[HISS] near-interfacial H_i defect in the SiO2-on-Si(001) structure (model #2), 7.3 Å into the Si from interface 1, bonded to 2 Si at charge +1, bonded to 1 Si at charge -1, Fermi level at the VBM of Si, against H2 molecules (remark: one site in one model; its depth differs with its charge; not checked against measurements): formation energy (charge -1) = 2.82 eV